Computed values

* dried amorphous SiO2, with strained, exposed Si and 1.4 free OH per nm², N atom (in C4H10N; bonded to 2 C, and to Si of the surface) of reacted SiH2(NEt2)2 (split into C4H12NSi (on O) and C4H10N (on Si)), coverage 0.69 per nm²: r2SCAN+rVV10 (remark: one small patch, and a learned potential made the glass; the surface is metastable, as it has a lower form; other products may be lower) shortest bond length N-C 1.46 Å, longest bond length N-C 1.47 Å, bond length N-Si (to the surface) 1.68 Å, height above the adsorbate-free surface's top heavy atom 0.1 Å
* HfZrO<sub>4</sub> (Pc), (H<sub>i</sub> + v<sub>Hf</sub>) complex, polar orthorhombic phase, Hf and Zr in alternate (001) planes, charge -3, C1 symmetry, local vibrational mode: the 2nd highest of 2, a bend or wag of H across its bond to O: HSE06 at r2SCAN's lattice harmonic wavenumber 863 cm-1
* BN (F-43m), vacancy-assisted diffusion of substitutional indium on boron sites, path: the lowest for long-range travel, charge -3: r²SCAN (remark: not checked against measurements) migration barrier 3.43 eV
* freestanding (110)-oriented monoclinic ZrO<sub>2</sub> (P21/c) thin film with a thickness of 8 cation layers, with 1 NH in place of 1 O per face in a 39 Å² surface unit cell: HSE06 on r2SCAN+rVV10 geometries (remark: not checked against measurements; sensitive to the arrangement of H; the k-mesh can miss a band edge) electron affinity (from the bulk band edge, mean of both faces) 1.25 eV
* [Fe(C<sub>4</sub>H<sub>5</sub>NO<sub>4</sub>)(H<sub>2</sub>O)<sub>3</sub>]⁺ dissolved in water, octahedral, sextet, ligand bound by 1 amine N and 2 carboxyl O; ligand, in any protonation state: iminodiacetate: ωB97M-V/SMD//B3LYP-D4 with no outer waters HOMO energy -10.163 eV, LUMO energy (may be a diffuse state) -1.598 eV, continuum solvation energy -482.5 kJ/mol, dipole moment (about the center of mass) 23.76 D
* Br-atom loss on electron ionization of gaseous NHBr (products: NH⁺ + Br + 2 e⁻): PBE0-D3(BJ)//ωB97X-D3(BJ) (remark: not checked against measurements; a ground state's spin is unsure) thermochemical threshold energy at 0 K 15.94 eV
* Si(111), with one H on each top Si atom, etch step (*Si)SiHCl2 + H2O(g) → *SiH + SiHCl2(OH)(g) (H2O breaking the last Si-Si back bond), 1.15 nm² cell: r2SCAN+rVV10 (remark: its k-points omit Γ, so the gap may be too wide) calculated gap of the thin slab with its surface states (before the step) 1.43 eV, calculated gap of the thin slab with its surface states (at the transition state) 1.43 eV, calculated gap of the thin slab with its surface states (after the step, with any gaseous product gone) 1.43 eV
* gas-phase dissociative electron attachment e⁻ + Zr(NEtMe) → Zr⁻ + NEtMe: CCSD(T)//ωB97X-D3(BJ) (remark: not checked against measurements; a ground state's spin is unsure; an atom's spin-orbit lowering may be too small) thermochemical threshold energy at 0 K 3.30 eV